Simulation summary

Within HSE06, trigonal TiTaGaC in P-3m1, #164 (lattice parameters set to HfTaGaC values) is found to have a density of states within about 0.2 eV of the Fermi level of 0.270 states/eV per atom.
Within LDA, TiTa2Nb5 in I4/mmm (on the lattice of TiTa2W5) is found to have a density of states within about 0.2 eV of the Fermi level of 1.406 states/eV per atom.
tetragonal TiNi6In in P4/mmm, #123 was studied in LDA, where its density of states within about 0.2 eV of the Fermi level equals 0.777 states/eV per atom.
tetragonal TiRhCu2 in P4/nmm, #129 was studied in LDA, where its density of states within about 0.2 eV of the Fermi level equals 0.663 states/eV per atom.
tetragonal ScTa2Ga4 in I4/mmm, #139 was studied in r2SCAN, where its density of states within about 0.2 eV of the Fermi level equals 0.352 states/eV per atom.
Within r2SCAN, cubic HfRuCoZn in F-43m, #216 is found to have a density of states within about 0.2 eV of the Fermi level of 0.866 states/eV per atom, a mean Fermi velocity of 3.247 10⁵ m/s, a Drude plasma energy (mean over directions) of 4.460 eV and a resistivity times mean free path, ρλ (mean over directions) of 9.327 10⁻¹⁶ Ω m².
Within r2SCAN+SOC, orthorhombic Cu2HgGeSe2Te2 in Fmm2, #42 (under biaxial strain of +1.6% in the (010) plane) is found to have a density of states within about 0.2 eV of the Fermi level of 0.073 states/eV per atom.
YNiHgSi2 in I-4m2 was studied in HSE06, where its density of states within about 0.2 eV of the Fermi level equals 0.190 states/eV per atom.
cubic Zr3FeO in Pm-3m, #221 (lattice parameters set to Zr3TiO values) was studied in SCAN+rVV10, where its density of states within about 0.2 eV of the Fermi level equals 0.886 states/eV per atom, its spin polarisation near the Fermi level equals -42.65 % and its largest spin moment on one atom equals 3.020 μB.
tetragonal HfIr2In in P4/mmm, #123 was studied in LDA, where its density of states within about 0.2 eV of the Fermi level equals 0.337 states/eV per atom and its mean Fermi velocity equals 5.904 10⁵ m/s.
rhombohedral B2PBi in R3m, #160 (lattice parameters set to B2PSb values) was studied in AM05, where its density of states within about 0.2 eV of the Fermi level equals 0.053 states/eV per atom.
monoclinic Zr3C2 in C2/m, #12 was studied in HISS+SOC, where its density of states within about 0.2 eV of the Fermi level equals 0.298 states/eV per atom.
Au2PtIn in I4/mmm was studied in r2SCAN, where its density of states within about 0.2 eV of the Fermi level equals 0.342 states/eV per atom, its mean Fermi velocity equals 10.04 10⁵ m/s, its Drude plasma energy (mean over directions) equals 7.333 eV, its Drude plasma energy (in the basal plane) equals 7.324 eV, its Drude plasma energy (along c) equals 7.351 eV and its resistivity times mean free path, ρλ (mean over directions) equals 9.522 10⁻¹⁶ Ω m².
TaRh2Al in P4/mmm (on the lattice of WRh2Al) was studied in OFR2, where its density of states within about 0.2 eV of the Fermi level equals 0.455 states/eV per atom and its mean Fermi velocity equals 6.473 10⁵ m/s.
Within r2SCAN, tetragonal Ga2SbS4 in I4/m, #87 (remark: doubtful: a missing or small moment may come from starting with too little spin, or none) is found to have a density of states within about 0.2 eV of the Fermi level of 0.652 states/eV per atom.
tetragonal HfV2N in P4/nmm, #129 was studied in MS1, where its density of states within about 0.2 eV of the Fermi level equals 0.781 states/eV per atom.
Mg2ScPt3 in P4/mmm was studied in LDA, where its density of states within about 0.2 eV of the Fermi level equals 0.301 states/eV per atom.
Within WC, orthorhombic Cr2Ir in Cmcm, #63 is found to have a density of states within about 0.2 eV of the Fermi level of 1.188 states/eV per atom.
tetragonal Ni2AuCd in P4/mmm, #123 was studied in rSCAN (remark: doubtful: the average over energy may be far from the value at the Fermi level itself, and can even change the other way), where its density of states within about 0.2 eV of the Fermi level equals 0.776 states/eV per atom.
Within SCAN, cubic HfAu3S4 in P-43m, #215 is found to have a density of states within about 0.2 eV of the Fermi level of 0.869 states/eV per atom.
Within PBEsol, TiCo2Ge in Fm-3m is found to have a density of states within about 0.2 eV of the Fermi level of 0.419 states/eV per atom, a mean Fermi velocity of 2.534 10⁵ m/s, a spin polarisation near the Fermi level of 22.93 % and a largest spin moment on one atom of 1.010 μB.
Within MS-PBEl, hexagonal TiMnPb in P6_3/mmc, #194 (remark: doubtful) is found to have a density of states within about 0.2 eV of the Fermi level of 0.557 states/eV per atom, a spin polarisation near the Fermi level of -25.29 % and a largest spin moment on one atom of 3.694 μB.
Within PBEsol, hexagonal NbIrLi in P-62m, #189 (lattice parameters set to NbIrZn values) (remark: doubtful) is found to have a density of states within about 0.2 eV of the Fermi level of 0.807 states/eV per atom.
La2Ag3Zn in Cm was studied in vdW-DF2 (remark: doubtful), where its density of states within about 0.2 eV of the Fermi level equals 0.897 states/eV per atom.